First-principles data

r2SCAN+U shifted to the HSE06 gap run on Tl2U3SbO12 (#12) finished: long-wavelength refractive index = 2.00, high-frequency relative permittivity = 4.01, RI at 589 nm = 2.06, birefringence in the long-wavelength limit = 0.023, 589 nm birefringence = 0.026, constringence = 23
r²SCAN run on Y2CuZn (#225) finished: enthalpy of formation = -0.3 eV/atom
r2SCAN+rVV10 run on C7H17CoF3N5O6S (#4) finished: atomic volume = 9 Å³/atom
r²SCAN run on LiO2 (lithium superoxide) (#61) finished: b-axis hole effective mass = 2.7 mₑ, m*_h,∥c = 3.0 mₑ, a-axis hole mass m_h,a = 3.1 mₑ
r²SCAN run on Co3Ni5 (#10) finished: atomic volume = 11 Å³/atom
r²SCAN run on V6CoRh5 (#71) finished: resistivity–mean free path product along the worst axis = 10.6 ×10⁻¹⁶ Ω m², current spin polarisation P = -5 %
r²SCAN run on Ti2Te2S (#11) finished: total spin moment (SOC included) = 0.28 μB per formula unit
r2SCAN+rVV10 run on Y6BiSb2As3 (#12) finished: nearest-neighbour bond length d(Y–As) = 2.91 Å, nearest-neighbour bond length d(Y–Sb) = 3.07 Å, nearest-neighbour bond length d(Y–Bi) = 3.10 Å